* reaction Si2H6* + Cl* → SiH3SiH2* + HCl* on Mo(110) precovered with 5.3 Cl per nm², surface cell area 1.12 nm²: RPBE//rev-vdW-DF2 (remark: not checked against measurements; an adsorbate has partly split; it may split as it lands; the layer rearranges into a higher form than its reference, and a lower one may exist; an adsorbed state may be short-lived) surface reaction energy ΔE, each adsorbate in its own cell 1.83 eV